formula	symmetry	case	method	result
Ca3TaN3	Cmcm	(001) surface, 12.7 Å film	rSCAN	ionization energy 3.32 eV
MgZrGa2	P4/mmm	neutral Mg-on-Ga antisite, 32-atom cell	r²SCAN+SOC	density of states within about 0.4 eV of the Fermi level 0.292 states/eV per atom
Hf₃Co₂Ga₄	P3	neutral Ga vacancy (V_Ga) (9-fold site), supercell of 27 atoms	hybrid DFT (HSE06)	density of states within about 0.4 eV of the Fermi level 0.350 states/eV per atom
InNbO₃	-	2D sheet	hybrid DFT (HSE06)	ionization energy 6.10 eV